AlI3 adsorbed on Al/Sc-terminated Al3Sc(111) precovered with 4.3 N(CH3)2 per nm², 1.16 nm² cell by optB88-vdW//rev-vdW-DF2 (remark: the same calculation in rev-vdW-DF2 missed its lab check on clean surfaces; an adsorbed state may be short-lived; it binds differently on the clean surface) → ΔE_ads relative to the clean surface (positive = weaker adsorption) 1.60 eV